Simulation summary

With DFT-HSE06, we obtain for Ba4S3O (P-43m) a formation energy referenced to the F-43m phases of BaO and BaS of 32.07 meV per atom.
With DFT-HSE06, we obtain for Ca6Mg3Cu10Au2Ga9 (P2) (large pair separation) an electronic DOS in a window of about ±0.4 eV centered on the Fermi energy of 0.366 states/eV per atom.